First-principles data

* intermediate of the gas-phase ligand exchange Ir(hfac)(CO)2 + BH3 → IrH(CO)2 + BH2OC(CF3)(CHC(CF3)(O)), singlet, with both the old and the new bonds; hfac: hexafluoroacetylacetonate: r2SCAN-D4//ωB97X-D3(BJ) (remark: not checked against measurements) enthalpy at 298 K with respect to the infinitely separated reactants -61.8 kJ/mol
* amorphous In-Ga-Zn-O (In:Ga:Zn = 1:3:6), 11 O atoms (those within 4 Å of the defect) at interstitial H (charge -1; as H on metal; nearest metals Ga at 1.6 Å, Ga at 2.0 Å, Ga at 2.9 Å, In at 3.0 Å and Zn at 3.3 Å): r2SCAN meta-GGA (remark: not checked against measurements; a learned potential made the glass; usually not the lowest form at this charge; without the cell's charged background, about 0.2 eV higher per unit of positive charge) average initial-state O 1s BE shift vs. the same atoms in the defect-free cell -0.12 eV